Simulation summary

crystal & space group & case & theory & remark & result & expt. \\
\hline
nickel & Fm$\bar{3}$m, #225 & - & optB86b-vdW & - & net magnetization 0.61 Bohr magnetons per atom & saturation moment per atom = 0.606 μB (fcc, 0 K) \\
Co6 Mo1 Nb1 & P$\bar{6}$m2, #187 & uniaxial [11$\bar{2}$0] strain of -3.6% & DFT (PBE) & - & average DOS within approximately ±0.2 eV of the Fermi level 0.827 states/eV per atom; spin polarisation in the vicinity of the Fermi level 4.78 %; maximum site-projected spin moment 0.461 μ_B; energy difference ΔE with respect to the unstrained lattice 17.67 meV/atom; axial stress under uniaxial loading (tensile positive) -13.72 GPa & - \\
rock salt neodymium monoxide & - & - & PET-OMat-S (machine-learned potential) & - & volume per atom 16.1 Å^3/atom & - \\
W2ReO9 & P-3m1 & +2.4% biaxial strain in the (0001) plane & PET-MAD-S 1.6 (machine-learned potential) & - & energy difference ΔE with respect to the unstrained lattice 13.91 meV/atom; mean in-plane stress σ$_∥$ (positive = tensile) 6.849 GPa & - \\
rock salt strontium selenide & - & pressure: 2 GPa & GW (G0W0@PBE) & - & calculated band gap 3.47 eV & SrSe (NaCl type, Fm-3m) at ambient pressure: optical gap = 3.73 eV (300 K, absorption edge) \\
Ge7 Si5 & Cm, #8 & - & r2SCAN meta-GGA & doubtful: it includes the strain energy of another functional's geometry & E$_{form}$ 0.03 eV per atom & - \\
Bi1 Ga1 Zr2 & Amm2, #38 & - & DFT-LDA & - & volume per atom 21.0 Å^3/atom & - \\
ZrTi2NiSi4 & Pmm2 & - & DFT-LDA & - & average DOS within approximately ±0.2 eV of the Fermi level 0.650 states/eV per atom & - \\
Hf3 Zr1 & Pmm2, #25 & under biaxial strain of -1.2% in the (010) plane & DFT (PBEsol) & - & volume per atom 21.5 Å^3/atom & - \\
CoNiSi2 & Pmc21 & - & RPBE & - & average DOS within approximately ±0.2 eV of the Fermi level 0.342 states/eV per atom & - \\
fluorite-type cobalt disilicide & - & under biaxial strain of +1.5% in the (001) plane & GFN1-xTB (tight binding) & - & energy difference ΔE with respect to the unstrained lattice 3.226 meV/atom; mean in-plane stress σ$_∥$ (positive = tensile) 2.435 GPa & - \\
Sb2Ge3O9 & - & sheet, +1% uniaxial strain in its plane, at right angles to a shortest lattice vector & DFT (PBEsol) & - & effective mass of electrons 5.37 m_e & - \\